First-principles data

When Ga2AlN3 in I-4m2, tetragonal (ε = +1.6% along [110], all other strain components zero) is calculated with HSE06+BSE, the refractive index at 589 nm including excitonic effects is 2.360.
When V9Ti2Re in Cmmm, orthorhombic (biaxially strained by +2% in the (010) plane) is calculated with r²SCAN (remark: without LO-TO splitting), the top zone-centre optical mode is 268 cm^-1.
We ran PET-MAD-S 1.6 (machine-learned potential) on AlZr4InC2 in P-6m2, hexagonal and found that its ΔEf is -0.81 eV/atom.
We ran r²SCAN-L on Ti3GaC in Cmcm, orthorhombic (ε = -2.4% along [001], all other strain components zero) and found that its density of states N(E) averaged over approximately EF ± 0.2 eV is 0.654 states/eV per atom.